transition-state theory on RPBE with PBEsol's prefactor gives a lone rhodium adatom at a B step on Rh(111) whose edge has indium in every second site (remark: the same calculation in r2SCAN+rVV10 missed its lab check on barriers; the adatom is metastable, as it's lower once it enters or rearranges the surface; the added element's arrangement is assumed) an adatom jump rate per path on the terrace at 25 °C of 2.2e+09 s⁻¹, an adatom jump rate per path on the terrace at 100 °C of 8.8e+09 s⁻¹, an adatom jump rate per path on the terrace at 250 °C of 4.3e+10 s⁻¹ and an adatom jump rate per path on the terrace at 400 °C of 1e+11 s⁻¹.
transition-state theory on r²SCAN+rVV10 gives a lone copper adatom at a B step on Cu(111) whose edge has germanium in every second site (remark: this method missed its lab check on barriers; the added element's arrangement is assumed) an adatom jump rate per path on the terrace at 25 °C of 3.6e+10 s⁻¹ and an adatom jump rate per path on the terrace at 100 °C of 8.2e+10 s⁻¹.
transition-state theory on r²SCAN+rVV10 predicts that a single Ru adatom at a square-microfacet (A-type) step on the Ir(111) surface (remark: this method missed its lab check on barriers; functionals disagree on its spin) has an adatom jump rate per path on the terrace at 25 °C of 1.2e+08 s⁻¹, an adatom jump rate per path on the terrace at 100 °C of 8.6e+08 s⁻¹, an adatom jump rate per path on the terrace at 250 °C of 8.3e+09 s⁻¹ and an adatom jump rate per path on the terrace at 400 °C of 2.9e+10 s⁻¹.
transition-state theory on r²SCAN+rVV10 gives a lone aluminum adatom at a B step on Al(111) whose edge has indium in every second site (remark: this method missed its lab check on barriers; the adatom is metastable, as it's lower once it enters or rearranges the surface; the added element's arrangement is assumed) an adatom jump rate per path on the terrace at 25 °C of 1.1e+11 s⁻¹.
transition-state theory on r²SCAN+rVV10 gives stepped Mo(110) with a single Mo adatom and a close-packed step having Sb at every second edge position (remark: this method missed its lab check on barriers; the adatom is metastable, as it's lower once it enters or rearranges the surface; the slab's magnetism may be an artefact; the added element's arrangement is assumed) an adatom jump rate per path on the terrace at 25 °C of 130 s⁻¹, an adatom jump rate per path on the terrace at 100 °C of 14000 s⁻¹, an adatom jump rate per path on the terrace at 250 °C of 3.1e+06 s⁻¹ and an adatom jump rate per path on the terrace at 400 °C of 6.1e+07 s⁻¹.
transition-state theory on RPBE with PBEsol's prefactor gives a single Ru adatom at a B step (with a triangular microfacet) of Ru(0001), with Ti in every third edge site (remark: the same calculation in r2SCAN+rVV10 missed its lab check on barriers; the adatom is metastable, as it's lower once it enters or rearranges the surface; functionals disagree on its spin; the added element's arrangement is assumed) an adatom jump rate per path on the terrace at 25 °C of 2.3 s⁻¹, an adatom jump rate per path on the terrace at 100 °C of 640 s⁻¹, an adatom jump rate per path on the terrace at 250 °C of 400000 s⁻¹ and an adatom jump rate per path on the terrace at 400 °C of 1.4e+07 s⁻¹.